The reaction [C4H9S]* + SiH3(NSi2H6) → NSi2H6* + [C4H9S]SiH3 at a full inhibitor layer of butanethiol (bound by BuSH → C4H9S* + ½ H2; 5.6 per nm²), less one molecule per cell, on clean TiN(100) surface (1.78 nm² cell, gas at 10 Pa) was studied in transition-state theory on r2SCAN+rVV10 (remark: not checked against measurements; a higher saddle may lie on the way; an unconfirmed saddle; its electronic state is in doubt; other bonds change too; the reference layer relaxed to a lower form; with estimated vibrations), where its log10 A (s⁻¹), reaction from the adsorbed state, 250 °C equals 8.5 and its log10 of the first-order rate constant for reaction of the adsorbed species, in s⁻¹, at 250 °C equals -9.3.
The reaction [C4H10O3Si]H* + RuO4 → [C4H10O3Si]ORuO2(OH)* at a full inhibitor layer of butyltrihydroxysilane (bound by Si(nBu)(OH)3 → SiC4H11O3* + ½ H2; 5.1 per nm²) on clean Ru(0001) (1.57 nm² cell, gas at 10 Pa) was studied in transition-state theory on r2SCAN+rVV10 (remark: not checked against measurements; the adsorbed precursor is ionized, so this holds only at about one per cell; with estimated vibrations), where its log10 A (s⁻¹), reaction from the adsorbed state, 250 °C equals 10.9 and its log10 of the first-order rate constant for reaction of the adsorbed species, in s⁻¹, at 250 °C equals -2.8.
Within transition-state theory on r2SCAN+rVV10, the reaction SiH3(NSi2H6) → SiH3* + NSi2H6* at a full inhibitor layer of butanethiol (bound by BuSH → C4H9S* + ½ H2; 6.1 per nm²), less one molecule per cell, on clean Cu(111) (1.48 nm² cell, gas at 10 Pa) (remark: not checked against measurements; from a constrained structure, not a true saddle; the inhibitors move aside, over an unknown barrier; with estimated vibrations) is found to have a log10 A (s⁻¹), reaction from the adsorbed state, 250 °C of 10.0 and a log10 of the first-order rate constant for reaction of the adsorbed species, in s⁻¹, at 250 °C of -9.4.
The reaction ZrCp(NMe2)3 → Zr(C5H5)(NMe2)2* + NMe2* (ZrCp(NMe2)3 = (cyclopentadienyl)tris(dimethylamido)zirconium) at a full inhibitor layer of (dimethylamino)trimethylsilane (bound by SiMe3(NMe2) → SiC5H14N* + ½ H2; 2.0 per nm²) on clean W(110) (1.48 nm² cell, gas at 10 Pa) was studied in transition-state theory on r2SCAN+rVV10 (remark: not checked against measurements; an unconfirmed saddle; the inhibitors move aside, over an unknown barrier; with estimated vibrations), where its log10 A (s⁻¹), reaction from the adsorbed state, 250 °C equals 8.5 and its log10 of the first-order rate constant for reaction of the adsorbed species, in s⁻¹, at 250 °C equals -17.0.
The reaction MoCl5 → MoCl4* + Cl* at a full inhibitor layer of (dimethylamino)trimethylsilane (bound by SiMe3(NMe2) + F* → C2H6N* + SiC3H9F; 2.5 per nm²) on amorphous HfO2 with 6.7 F per nm² (1.19 nm² cell, gas at 10 Pa) was studied in transition-state theory on r2SCAN+rVV10 (remark: not checked against measurements; one patch of a glass that a learned potential made; the slab has a lower form; with estimated vibrations), where its log10 A (s⁻¹), reaction from the adsorbed state, 400 °C equals 11.2 and its log10 of the first-order rate constant for reaction of the adsorbed species, in s⁻¹, at 400 °C equals 5.6.